PBE0-D3(BJ)//ωB97X-D3(BJ) gives the gas-phase dissociative ionization e⁻ + Al(PH3) → Al + PH3⁺ + 2 e⁻ (remark: not checked against measurements) a thermochemical threshold energy at 0 K of 10.17 eV. ωB97M(2) with measured sublimation enthalpies gives the reaction 4/3 AlH3(N(CH3)3)(g) + 1/2 [RuCl4]2(g) → Ru(s) + 4/3 AlCl3(g) + 4/3 N(CH3)3(g) + 2 H2(g) (remark: the same calculation in ωB97M-V missed its lab check) a reaction enthalpy at 298 K of -6.03 eV. HSE06 gives Ge on Zr's site in monoclinic ZrO2 [P21/c] (charge +1, spin 1/2, about C1 symmetry, nucleus: O with 1 Ge at 1.92 Å and 3 Zr at 2.26 to 2.79 Å, 2.47 Å from the atom with the most spin) a net p spin on the atom (in its PAW sphere) of 0.087 electrons. transition-state theory on ωB97M-V//r²SCAN+rVV10 gives the reaction O-H* + Ru(chd)(CO)3 → O-Ru(CO)3(chd·H)* (Ru(chd)(CO)3 = tricarbonyl(1,3-cyclohexadiene)ruthenium) on OH-terminated amorphous Al₂O₃ (7.2 OH nm⁻²) (1.11 nm² supercell, gas pressure 10 Pa) (remark: r2SCAN+rVV10 missed its lab check on sticking probabilities; a lower path may exist; one patch of a glass that a learned potential made; the product can fall back, so it assumes a further step that takes 1 s; the slab has a lower form; with estimated vibrations) a log10 of the net rate per site in s⁻¹, ignoring competing reactions (150 °C) of -14.9, a log10 of the net rate per site in s⁻¹, ignoring competing reactions (250 °C) of -14.8, a log10 of the net rate per site in s⁻¹, ignoring competing reactions (350 °C) of -14.6 and a log10 of the net rate per site in s⁻¹, ignoring competing reactions (450 °C) of -14.5. LDA predicts that Sn-alloyed polar Pca2₁ ZrO₂ with Sn on 25% of cation sites (σ = 0, Zr₂₄Sn₈O₆₄ SQS (one configuration), monodomain, direction 1 = longest axis, direction 3 = +P defined from the fluorite structure) (remark: not checked against measurements) has an elastic constant C44 of 83 GPa, an elastic constant C55 of 69 GPa and an elastic constant C66 of 117 GPa. harmonic transition-state theory on rev-vdW-DF2 predicts that on Rh(111), the step SiH₃OC(CH₃)(CHC(CH₃)(O))(a) → acac(a) + SiH₃(a) (acac: acetylacetonate) (remark: this method missed its lab check on barriers; the barrier may be far too high, as the path may not begin at the reactant's lowest pose; it probably has a faster way to split; no saddle was found on the path; a reactant or product has no intact minimum; further bonds break past the saddle) has a log10 of the reaction probability per collision from the gas (300 °C) of 0.0. r2SCAN gives Br on O's site in α-quartz SiO2 [P3221] (net spin 0 μB at charge +1 and 1 μB at charge 0) (remark: one vibration describes it poorly; such values missed their lab check) a Huang Rhys factor (charge +1, from the geometry of charge 0) of 60, an effective phonon energy (charge +1, along the +1/0 configuration coordinate) of 48 meV, an effective phonon energy (charge 0, along the +1/0 configuration coordinate) of 46 meV and an emission width at 0 K (hole capture at charge 0) of 0.64 eV. optB88-vdW//rev-vdW-DF2 gives MoCl₄* → MoCl₃* + Cl* on Mo(110) precovered with 5.3 H/nm² (slab area 1.12 × 10⁻¹⁴ cm² per cell) (remark: the same calculation in rev-vdW-DF2 missed its lab check on clean surfaces' barriers; the barrier may be too low, as DFT didn't follow the whole path) an energy of the transition state relative to the gas-phase reactant of -5.32 eV and an energy of the transition state less that on the clean surface, both relative to the gas of 0.15 eV. B2GP-PLYP-D3(BJ)//ωB97X-D3(BJ) predicts that gas-phase CH₂FCl fragmenting into CH₂Cl and atomic fluorine (remark: not checked against measurements) has a bond dissociation energy at 0 K of 4.59 eV. PBEsol on HSE06 geometries gives an O vacancy (charge -2; 1.8 Å into the monoclinic HfO2 from the interface; nearest its centre are Hf at 1.9 Å, Hf at 2.0 Å and Hf at 2.1 Å) in a stack of monoclinic HfO₂(001) slab supported on non-crystalline SiO₂ (remark: atoms' shifts narrowly missed their lab check; one small model of the interface) an initial-state Hf 4f binding-energy shift caused by the defect (one atom 1.9 Å from the defect's centre) of -0.37 eV, an initial-state Hf 4f binding-energy shift caused by the defect (one atom 2.0 Å from the defect's centre) of -0.53 eV, an initial-state Hf 4f binding-energy shift caused by the defect (one atom 2.1 Å from the defect's centre) of -0.76 eV, an initial-state O 1s binding-energy shift caused by the defect (one atom 2.3 Å from the defect's centre) of -0.12 eV, an initial-state O 1s binding-energy shift caused by the defect (one atom 2.6 Å from the defect's centre) of -0.34 eV and an initial-state O 1s binding-energy shift caused by the defect (one atom 2.7 Å from the defect's centre) of 0.05 eV. scalar-relativistic r²SCAN predicts that the V + Y system (two neutral atoms in free space) (in the lowest electronic state located) has a highest occupied orbital energy (0.6 Å apart) of -5.05 eV, a highest occupied orbital energy (0.7 Å apart) of -4.51 eV, a highest occupied orbital energy (0.8 Å apart) of -5.56 eV, a highest occupied orbital energy (0.9 Å apart) of -5.45 eV, a highest occupied orbital energy (1 Å apart) of -4.31 eV and a highest occupied orbital energy (1.1 Å apart) of -3.82 eV. HSE06 gives an O vacancy with added NH near the a-SiO₂/a-InGaZnO₄ interface (5.6 angstroms inside the SiO₂ (amorphous) from interface 1) (remark: one site in one model; shallow levels aren't counted) a stable charge with the Fermi level at the VBM of amorphous InGaZnO4 of 2 e and a stable charge with the Fermi level at the CBM of amorphous InGaZnO4 of 0.00 e. r2SCAN gives an In atom (bonded to 6 O; 3.65 Å from the defect) at an O vacancy (charge 0; the missing O was bonded to 2 In and 1 Ga; nearest metals In at 1.7 Å, In at 2.1 Å, Ga at 2.4 Å, Ga at 3.1 Å and Ga at 3.4 Å) in non-crystalline InGaZnO₄ formed by cooling at 270 kelvin per picosecond (remark: not checked against measurements; a learned potential made the glass; the structure isn't a minimum in HSE06; with the core hole its sign may differ) an initial-state In 1s binding-energy shift (relative to its element's mean in the defect-free film) of 0.49 eV and an initial-state In 1s binding-energy shift (relative to the same atom without the defect) of 0.16 eV. r²SCAN+rVV10 predicts that a C atom (in CF; bonded to F, and to 2 Si and Ni of the surface) of reacted CF2 (split into CF (on Ni and Si) and F (on Si)) on NiSi(010) (clean surface, Pnma indexing, b = shortest axis) (adsorbed at a surface density of 0.89 × 10¹⁴ per cm²) (remark: the thin slab distorts; the surface is metastable, as it has a lower form; other products may be lower) has a bond length C-F of 1.37 Å, a shortest bond length C-Si (to the surface) of 1.87 Å, a longest bond length C-Si (to the surface) of 1.91 Å, a bond length C-Ni (to the surface) of 2.12 Å and a height above the adsorbate-free surface's top heavy atom of 1.0 Å. transition-state theory on optB88-vdW//r²SCAN+rVV10 gives bis(acetylacetonato)dioxomolybdenum adsorbed on amorphous Si₃N₄ film surface with NH₂ and NH site densities of 4.3 and 4.3 nm⁻², respectively (2.33 nm² of surface per supercell) (remark: not checked against measurements; one patch of a glass that a learned potential made; the slab has a lower form) a Arrhenius activation energy of molecular desorption (250 °C) of 1.26 eV, a log10 of the rate constant of molecular desorption in s⁻¹ (150 °C) of 4.5, a log10 of the rate constant of molecular desorption in s⁻¹ (250 °C) of 7.4, a log10 of the rate constant of molecular desorption in s⁻¹ (350 °C) of 9.3 and a log10 of the rate constant of molecular desorption in s⁻¹ (450 °C) of 10.7. scalar-relativistic PBE0 gives the Cl + Se system (two neutral atoms in free space) (lowest electronic state found, relative to the separated-atom limit) (remark: not checked against measurements) an interaction energy (1.1 Å apart) of 67.44 eV, an interaction energy (1.2 Å apart) of 42.48 eV, an interaction energy (1.3 Å apart) of 25.80 eV, an interaction energy (1.4 Å apart) of 14.84 eV, an interaction energy (1.5 Å apart) of 7.757 eV and an interaction energy (1.6 Å apart) of 3.243 eV. HSE06 predicts that an N atom (bonded to 3 Si at 1.61 to 1.73 Å; 3.4 Å from the defect's centre; 5.6 Å into the amorphous Si3N4 from the interface at the N face (000-1) of Al0.25Ga0.75N) at an N vacancy (charge 0; spin moment 1 μB; 3.4 Å into the amorphous Si3N4 from the interface at the metal face (0001) of Al0.25Ga0.75N) in a stack of Si₃N₄ on polar-face Al₀.₂₅Ga₀.₇₅N (remark: one small model of the interface) has an intrinsic-atomic-orbital (IAO) charge of N (ground state) of -1.16 e. rev-vdW-DF2 predicts that an interstitial O atom beneath the PtSi(011) surface with Si termination (axes b < a < c, the most weakly bound atom of an adsorbed layer of 10.1 O atoms/nm² (8 per cell), with the others left on the surface, most stable site up to 2.37 Å deep) (remark: a host atom moved far off its site; metastable, as a structure with a displaced host atom lies over 1 eV lower) has a largest displacement of a host atom (in the cell, from all its O atoms together) of 1.28 Å and a strain energy of the host lattice (in the cell, from all its O atoms together) of 4.71 eV. rev-vdW-DF2 gives the O_Si defect 4.4 Å beneath the Co/Si-terminated (100) surface of CoSi (off-site relaxation of O) (remark: this method missed its lab check on pure metals; the clean slab may be magnetic) a substitution energy (O taken from gaseous H2O minus H2, Si returned to solid Si) of 3.86 eV. r²SCAN (VASP) predicts that Cu_i at the (0001) triple Shockley SF (5,3) in carborundum (SiC) [P6₃mc] (4H polytype, Zhdanov notation read toward the Si face, charge state +1, relative to its most stable bulk site on the lower-energy side of the polar fault) (remark: not checked against measurements; uncertain by about 0.01 eV from the potential step across the fault) has a site energy (4.8 Å from the fault's middle towards the cation face, beside 4 Si and 6 C) of 1.826 eV, a site energy (12.3 Å from the fault's middle towards the cation face, beside 4 Si and 6 C) of 1.862 eV, a site energy (12.8 Å from the fault's middle towards the anion face, beside 4 Si and 6 C) of 1.611 eV, a site energy (12.9 Å from the fault's middle towards the cation face, beside 4 C) of 0.251 eV and a site energy (14.8 Å from the fault's middle towards the anion face, beside 3 C) of 0.319 eV. HSE06 predicts that the Fe interstitial in diamond cubic elemental silicon [Fd-3m] (charge 0, spin 1, about Td symmetry, nucleus: Fe with 10 Si at 2.39 to 2.74 Å, part of the defect and with the most spin) (remark: transition-metal guests' couplings missed their lab check; the orbital term is left out, and may be large) has an isotropic ⁵⁷Fe hyperfine coupling a of -21.3 MHz and an axial ⁵⁷Fe hyperfine coupling b (A∥ = a + 2b) of 0.00 MHz. PBE0-D3(BJ)//ωB97X-D3(BJ) gives gas-phase WFCl₄ fragmenting into WCl₄ and atomic fluorine (remark: not checked against measurements) a bond dissociation energy at 0 K of 4.23 eV. transition-state theory on r²SCAN+rVV10 predicts that the reaction SiH2* → SiH* + H* (decomposition of an adsorbed fragment; the group's H moves to a surface Si atom that is two bonds from its site) bridging the two atoms of one dimer (Ge and Ge) on otherwise clean Si(001)-2×1 (2.36 nm² cell) (remark: this method missed its lab check on barriers; the path was followed in a higher electronic state) has a log10 of the rate constant of crossing the barrier in s⁻¹ (400 °C) of 5.5, a log10 of the rate constant of crossing the barrier in s⁻¹ (600 °C) of 7.2, a log10 of the rate constant of crossing the barrier in s⁻¹ (800 °C) of 8.3 and a log10 of the rate constant of crossing the barrier in s⁻¹ (1000 °C) of 9.0. r²SCAN-D4//ωB97X-D3(BJ) predicts that the gas-phase dissociative electron attachment e⁻ + Si(iBu)Cl3 → Si(iBu)Cl2 + Cl⁻ (remark: not checked against measurements) has a thermochemical threshold energy at 0 K of 1.07 eV. r2SCAN predicts that SnO2 (P42/mnm) with P on 6.25% of the Sn sites (1.7×10²¹ cm⁻³) (periodic array of neutral dopants, at the undoped r2SCAN lattice, site symmetry mmm) (remark: not checked against measurements) has a mean nearest-neighbor distance of P of 1.790 Å, a shortest nearest-neighbor distance of P of 1.785 Å, a longest nearest-neighbor distance of P of 1.799 Å, a displacement of P from the lattice site of 0.00 Å and a mean nearest-neighbor distance of the replaced atom in the undoped host of 2.064 Å. HSE06 on r²SCAN geometries gives an O atom (bonded to 3 In and 1 Zn; to 2 In and 1 Zn without the defect; 3.56 Å from the defect) at interstitial H (charge -1; as a hydroxyl; nearest metals Zn at 2.3 Å, In at 2.4 Å, In at 2.7 Å, In at 2.8 Å and In at 3.0 Å) in amorphous In-Ga-Zn oxide (In:Ga:Zn = 3:1:2) (remark: such values missed their lab check; a learned potential made the glass; metals trap two of the electrons, and in HSE06 such forms are almost never as stable as charge +1; includes a lasting rearrangement of the glass; the sign means little, as η is near 1) a quadrupole coupling C_Q of ¹⁷O of 1.91 MHz. LAK on r²SCAN geometries gives an O atom (bonded to 2 Ga and 1 Zn; 3.85 Å from the defect) at interstitial H (charge -1; as H on metal; nearest metals In at 1.9 Å, In at 2.0 Å, Ga at 2.6 Å, Ga at 3.1 Å and In at 3.1 Å) in a-InGaZnO (In:Ga:Zn = 2:2:1) (remark: such values missed their lab check; a learned potential made the glass; usually not the lowest form at this charge) a quadrupole coupling C_Q of ¹⁷O of 5.19 MHz. r²SCAN+rVV10 gives calcium- and tantalum-codoped wurtzite GaN, with 25% and 12.5% of cation sites occupied, respectively (stress-free, Ga₃₀Ca₁₂Ta₆N₄₈ SQS supercell, one configuration) a density of 5.691 g/cm³, an effective polar phonon frequency (perpendicular to c) of 452 cm-1 and an effective polar phonon frequency (along c) of 390 cm-1. r²SCAN+rVV10 predicts that ZrO₂:Mn (Pca2₁, 6.25% cation-site substitution, 3.12% of O sites vacant for charge balance) (stress-free, Zr₃₀Mn₂O₆₂ SQS supercell, one configuration) has an effective coordination number of Mn of 5.5, a mean bond length of Mn of 2.164 Å, an effective coordination number of Zr of 6.6, a mean bond length of Zr of 2.139 Å, an effective coordination number of O of 3.4 and a mean bond length of O of 2.139 Å. ωB97M-V//ωB97X-D3(BJ) predicts that the gas-phase dissociation In(NMe2)3⁻ → In(NMe2)2⁻ + NMe2 (remark: not checked against measurements) has a dissociation energy at 0 K of 1.17 eV. rev-vdW-DF2//r²SCAN+rVV10 gives the reaction O(surface) + 1/2 S2(g) → S(surface) + 1/2 O2(g) on HfO₂ (amorphous, initially bare) after O → S substitution at 0.8 nm⁻² (periodic surface cell, 1.20 nm² in area) (remark: not checked against measurements; one patch of a glass that a learned potential made) a mean reaction energy (from zero up to this coverage) of 1.33 eV. HSE06-D3//r²SCAN+rVV10 predicts that OH adsorbed on bare anatase TiO2(101) (coverage 0.86 per nm², intact) (remark: not checked against measurements) has an adsorption energy (negative if bound) of -0.70 eV.